Calculated properties

With rev-vdW-DF2//r²SCAN+rVV10, we obtain for the reaction Mo(cht)(CO)3 → Mo(cht)(CO)2* + CO (Mo(cht)(CO)3 = tricarbonyl(cycloheptatriene)molybdenum) at a full inhibitor layer of bis(dimethylamino)dimethylsilane (bound by SiMe2(NMe2)2 + H* → SiC4H12N* + C2H7N; 2.1 per nm²) on a-SiO₂ (4.1 OH/nm²) (supercell area of 1.45 nm²) (remark: not checked against measurements; an unconfirmed saddle; one patch of a glass that a learned potential made; other bonds change too; the slab has a lower form) an apparent activation energy relative to the separated reactants of 1.69 eV, an activation barrier from the adsorbed state of 2.46 eV and a change in transition-state energy on inhibition, inhibited minus uninhibited, most favourable site on each surface of 0.86 eV.